Calculations on Zr4C3P (space group P63/mmc) with GGA-PBEsol yield a density of states within about 0.4 eV of the Fermi level of 0.236 states/eV per atom.